Calculated properties

The band of the bend of OH bonded to two Hf (the 3rd highest in wavenumber of 4 such; one mode per cell) at the reacting site before the step O-H* + HfCl4 → O-HfCl3* + HCl on amorphous HfO2 with 6.7 OH per nm² (1.2 nm² cell) was studied in rev-vdW-DF2 (remark: not checked against measurements; one small patch, and a learned potential made the glass), where its infrared intensity (per cell, field normal to the surface) equals 12 km/mol. The band of the umbrella of CH3 bonded to C (3 modes per cell) at the reacting site after the step O-HfCl3* + tBuOH → O-HfCl2(OtBu)* + HCl (earlier: HfCl4 binds at O-H and loses Cl as HCl) on α-cristobalite SiO$_{2}$(101) with a single-silanol density of 4.9 nm⁻² (1.6 nm² supercell) was studied in rev-vdW-DF2 (remark: not checked against measurements; the product may have lower forms), where its infrared intensity (per cell, field normal to the surface) equals 13 km/mol.